Within optB88-vdW//rev-vdW-DF2, the reaction Rh(cod)(Cp)* + O* → Rh(cod)* + cyclo[CH(O)CHCHCHCH]* on Rh(111) precovered with 5.1 O per nm² (1.57 nm² cell, cod: 1,5-cyclooctadiene) (remark: the same calculation in rev-vdW-DF2 missed its lab check on clean surfaces' barriers; the path may rise further; only an estimate, as no saddle converged) is found to have an activation barrier from the separately adsorbed reactants of 1.19 eV.